PBEsol ΔSCF on r²SCAN geometries gives the P_{C}-Si_{C} complex in 4H-SiC (4H polytype, charge +1, on the C site with 4 Si at 1.88 to 1.90 Å and the C site with 4 Si at 1.89 Å, atom: C with 4 Si at 1.87 to 1.91 Å, 3.1 Å from the defect) (remark: such values missed their lab check) a core-level C 1s binding-energy shift (relative to the same site in the perfect crystal) of 0.46 eV and a core-level C 1s binding-energy shift (relative to the mean over C's sites in the perfect crystal) of 0.49 eV.

PBEsol ΔSCF on r²SCAN+rVV10 geometries gives a C atom (bonded to 2 H, N and C) of intact adsorbed (3-aminopropyl)triethoxysilane on uncovered (110) face of molybdenum (surface coverage 0.65 nm⁻²) (remark: not checked against measurements) a core-level C 1s binding-energy shift (relative to C bonded to 2 H, N and C in gaseous APTES, after adding the adsorbate-free surface's work function) of -0.05 eV.

r²SCAN ΔSCF on r²SCAN+rVV10 geometries predicts that a C atom (bonded to 2 H, C and S) of intact adsorbed EtSH on bare zinc-blende ZnS(110) (surface coverage 0.82 nm⁻²) (remark: not checked against measurements) has a core-level C 1s binding-energy shift (relative to C bonded to 2 H, C and S in gaseous EtSH) of -0.42 eV, an initial-state part of the C 1s shift (relative to C bonded to 2 H, C and S in gaseous EtSH) of 1.08 eV and a final-state (screening) part of the C 1s shift (relative to C bonded to 2 H, C and S in gaseous EtSH) of -1.50 eV.

PBEsol ΔSCF on r²SCAN+rVV10 geometries predicts that a C atom (in C10H8Mg; bonded to H and 2 C, and to Ta of the surface; one of 2 alike) of reacted MgCp2 (split into C10H8Mg (on Ta) and 2 × H (on Ta)) on uncovered (110) face of tantalum (surface coverage 0.81 nm⁻²) (remark: not checked against measurements; other products may be lower) has a core-level C 1s binding-energy shift (relative to C bonded to H, 2 C and Mg in gaseous MgCp2, after adding the adsorbate-free surface's work function) of -1.17 eV.